{"compound": "bare Ru(0001) versus amorphous Si3N4 with 4.3 NH2 and 4.3 NH per nm²", "system": "initial uptake of bis(ethylcyclopentadienyl)ruthenium after the inhibitor methoxytrimethylsilane (100 Pa; a layer with a one-molecule gap in each cell wherever it stays), precursor at 10 Pa", "method": "transition-state theory on r2SCAN+rVV10 (no better than guessing on published processes)", "remark": "this method missed its lab check on sticking probabilities; first steps on ideal surfaces, not a film's selectivity; one patch of a glass that a learned potential made; the slab has a lower form; this approach missed its lab check on selectivity; uptake on Ru(0001) is rough; uptake on Si3N4 is rough", "log10 of the uptake rate on Ru(0001) over that on Si3N4 (150 °C)": 24.0, "log10 of the uptake rate on Ru(0001) over that on Si3N4 (250 °C)": 19.7, "log10 of the uptake rate on Ru(0001) over that on Si3N4 (350 °C)": 16.5}